TiNbRu2 (Fm-3m), neutral Ti-on-Nb antisite, 32-atom cell / DFT-PBEsol / density of states within about 0.4 eV of the Fermi level 0.738 states/eV per atom
VRu2Fe (Fm-3m) / DFT-PBEsol / density of states within about 0.4 eV of the Fermi level 0.962 states/eV per atom / spin polarisation near the Fermi level -17.64 % / largest spin moment on one atom 2.886 μB
Zr2CN (R-3m), O at the N position (ON), 1 out of 7 / DFT (r2SCAN) / density of states within about 0.4 eV of the Fermi level 0.244 states/eV per atom
Si5C3Ge2 (Cm), neutral C vacancy (VC) (site 3 of 3), cell size N_atoms = 30 / DFT (r2SCAN) / density of states within about 0.4 eV of the Fermi level 0.186 states/eV per atom